DFT results

Formula & Space group & Theory & Result \\
\hline
Li$_{8}$TaO$_{6}$ & P-1 & DFT-HSE06 & theoretical VBM–CBM gap 1.72 eV \\
Rb$_{3}$BiO$_{3}$ & P2$_{1}$3 & DFT-r2SCAN & mean Rb Bader volume 27.0 Å3; mean Bi Bader volume 31.0 Å3; mean O Bader volume 19.2 Å3 \\
Rh$_{4}$CuGa$_{5}$ & P4/mmm & DFT-r2SCAN & optical dielectric constant (real part, 633 nm) -1.3; imaginary part of the dielectric function at 633 nm 18 \\
Ce2US5 & Pnma & DFT-r2SCAN & hole effective density of states (Nv) at 300 K 2.5e+20 per cm³; valence-band separation E$_{v1}$ − E$_{v2}$ within the VBM spin channel 0.00 eV; energy offset to the valence-band maximum of the other spin channel 1.10 eV \\
Cu2ZrTeSeS & C2/m & DFT-r2SCAN & closest Cu–S contact distance 2.27 Å; closest Cu–Se contact distance 2.38 Å; closest Zr–S contact distance 2.42 Å; closest Cu–Te contact distance 2.64 Å \\
Ti$_{2}$TaZn & P4/mmm & DFT-r2SCAN & absorptive part ε$_{2}$ of the interband dielectric function averaged from 800 to 2500 nm 36 \\
MgAl$_{2}$O$_{4}$ & Cmcm & DFT-r2SCAN & conduction-band effective mass 0.39 m_e \\
Nb$_{3}$Ge & P4$_{2}$/n & DFT-r2SCAN & mean Nb Bader volume 17.0 Å3; mean Ge Bader volume 18.9 Å3 \\